Calculated properties

| Formula | Case | Functional | Remark | Result |
|---|---|---|---|---|
| TaCl5 adsorbed on amorphous Al2O3 with 7.2 F per nm² | coverage 0.90 per nm², intact | r²SCAN+rVV10 | one small patch, and a learned potential made the glass; the surface is metastable, as it has a lower form; a bond of the surface opens | shortest bond from adsorbate Cl to surface Al 2.19 Å; shortest bond from adsorbate Ta to surface O 1.86 Å; largest change in Ta-Cl bond length on adsorption 0.404 Å |
| atomic Cl adsorbed on Al-terminated θ-CuAl2(001) precovered with 6.8 CH3 per nm² | surface cell area 1.46 nm² | rev-vdW-DF2 | the surface itself rearranges | shortest bond from adsorbate Cl to surface Al 2.19 Å |
| atomic Cl adsorbed on bare NiAl(110) | coverage 1.08 per nm² | rev-vdW-DF2 | - | shortest bond from adsorbate Cl to surface Al 2.31 Å |